Simulation summary

1. Ca2HFBr2 (P-4m2): r2SCAN meta-GGA harmonic mean of the directional hole effective masses 1.440 m₀
2. CS2 (Cmce): r²SCAN+D3(BJ) (remark: doubtful) effective mass of electrons 1.08 m₀
3. CuCdHgGaTe4 (I-4): r2SCAN meta-GGA heat of formation -0.3 eV per atom
4. S4V5 (No. 87), +1% strain along [001], no Poisson relaxation: r2SCAN meta-GGA density of electronic states g(E) within roughly 0.2 eV on either side of the Fermi level 0.623 states/eV per atom, total energy per atom referenced to zero strain 1.123 meV/atom, uniaxial stress (tension positive) 2.523 GPa